Q: What does PBEsol give for a Ca-on-Co substitution in D019 Co3Mo (site fraction 1/18)?
A: The cell parameter a is 5.111 Å, the lattice parameter c is 4.102 Å, the average nearest-neighbor distance at the 12-coordinate dopant site is 2.649 Å and the change in average atomic volume is 4.436 %.